* ordered Hg0.2Mg0.8Se0.4Te0.6 (No. 160), -1.6% uniaxial strain along [11-20]: MACE-MPA-0+D3(BJ) (machine-learned potential) strain energy 0.973 meV/atom, applied uniaxial stress (σ > 0 for tension) -0.639 GPa
* cubic BaFeO3 (No. 221), +2.4% uniaxial strain along [001], other dimensions held: MACE-MPA-0 (machine-learned potential) strain energy 4.204 meV/atom, applied uniaxial stress (σ > 0 for tension) 4.105 GPa
* GeSi4C (No. 44), +1.6% uniaxial strain along [010]: PET-OMat-S (machine-learned potential) strain energy 2.506 meV/atom, applied uniaxial stress (σ > 0 for tension) 2.952 GPa
* Si5Ge6C (No. 156), +1.5% uniaxial strain along [0001]: SOGGA strain energy 2.382 meV/atom, applied uniaxial stress (σ > 0 for tension) 2.609 GPa
* ordered MgSn0.5Si0.5N2 (No. 82), -1% uniaxial strain along [001]: PBEsol strain energy 0.312 meV/atom, applied uniaxial stress (σ > 0 for tension) -0.773 GPa
* Ba2BiBr (No. 166), -3% biaxial strain in the (0001) plane, other dimensions held: r2SCAN (remark: doubtful: two programs disagree under PBEsol) strain energy 16.03 meV/atom
* X2-Y2SiO5 (C2/c), +1% biaxial strain in the (001) plane: PBEsol strain energy 1.567 meV/atom, average of the two in-plane principal stresses (tension taken as positive) 2.158 GPa
* YFeGa (No. 129), +1% biaxial strain in the (110) plane: PET-OMAD-S (machine-learned potential) strain energy 1.710 meV/atom, average of the two in-plane principal stresses (tension taken as positive) 1.487 GPa
* Ti4Co2AgIn4 (No. 10), -1.2% biaxial strain in the (001) plane: SevenNet-l3i5 (machine-learned potential) strain energy 2.153 meV/atom, average of the two in-plane principal stresses (tension taken as positive) -1.607 GPa
* Ca2Pt2In (No. 15), +1.5% biaxial strain in the (100) plane: SevenNet-0 (machine-learned potential) strain energy 1.824 meV/atom, average of the two in-plane principal stresses (tension taken as positive) 0.744 GPa
* Ba3Mg2Cu2Bi4 (No. 164), +1% biaxial strain in the (0001) plane: PBEsol strain energy 1.583 meV/atom, average of the two in-plane principal stresses (tension taken as positive) 0.871 GPa
* Mg2TiO4 (Imma), -0.8% biaxial strain in the (010) plane: PET-OMAD-S (machine-learned potential) strain energy 1.275 meV/atom, average of the two in-plane principal stresses (tension taken as positive) -2.354 GPa
* sodium octafluorotantalate (No. 15), +2% biaxial strain in the (100) plane: r2SCAN strain energy 1.747 meV/atom, average of the two in-plane principal stresses (tension taken as positive) 1.474 GPa
* Ba3Ti2O7 (No. 44), -2% biaxial strain in the (010) plane: r2SCAN strain energy 8.893 meV/atom, average of the two in-plane principal stresses (tension taken as positive) -5.093 GPa
* RuCo2NiAl4 (No. 123), -1.2% biaxial strain in the (100) plane: SevenNet-0 (machine-learned potential) strain energy 1.539 meV/atom, average of the two in-plane principal stresses (tension taken as positive) -1.670 GPa
* Ca6In2O (No. 225), -1% biaxial strain in the (110) plane: SevenNet-0 (machine-learned potential) strain energy 1.077 meV/atom, average of the two in-plane principal stresses (tension taken as positive) -0.617 GPa